{"compound": "orthorhombic Rb3AgF4", "space_group": "Immm", "method": "vdW-DF3-opt2", "formation energy [eV/atom]": -2.4}